Crystal; System; Theory; Remark; min. d(O–Ir), adsorbate O to surface Ir [Å]
EtCOOH adsorbed on Ir(111), with a quarter layer of O in fcc hollows (2×2); molecular adsorbate, areal density 0.98 nm⁻²; vdW-DF2; at best metastable, as a reacted form is lower in r2SCAN+rVV10; 2.26